DFT results

Within r2SCAN, EuNb3S6 (P6322) is found to have a total magnetic moment per atom of 0.0 μB per atom.

magnesium rhenium technetium oxide (Mg2ReTcO6) (R3) was studied in r2SCAN, where its density equals 6.70 g/cc, its decomposition energy (negative if stable) equals 65 meV/atom and its cohesive energy of the solid equals 5.55 eV atom⁻¹.

Within r2SCAN, intermetallic MgAgAu (P3m1) is found to have a total magnetic moment per atom of 0.0 μB per atom.

Within PBE, iron titanium tantalum oxide (FeTiTaO6) (P-42_1m) is found to have an average volume per atom of 11 Å³/atom.

scandium nickel aluminum silicide (ScNiAl5Si) (R3m) was studied in r2SCAN, where its average volume per atom equals 18 Å³/atom.

Within r2SCAN, NaGa2H7 (R-3c) is found to have a total magnetic moment per atom of 0.0 μB per atom.

Within PBEsol+DMFT at 600 K with a fixed double counting, paramagnetic, NiAs-type CoSe (P6_3/mmc) (double counting: fixed, kelvin: 600) is found to have a DMFT-calculated electronic gap of the paramagnet of 0.0 eV, a m*/m_band (DMFT) of 2.8, an electronic specific heat coefficient γ per formula unit from dynamical mean-field theory of 15.1 mJ/(mol K²), a DMFT long-time local moment along one axis in the paramagnetic state, maximum over sites of 0.8 Bohr magnetons and a largest DMFT instantaneous on-site magnetic moment (z component) of 1.59 Bohr magnetons.

Within r2SCAN+rVV10, ordered PbBr0.5Cl1.5 (Pmn2_1) is found to have a ΔEf of -1.4 eV atom⁻¹.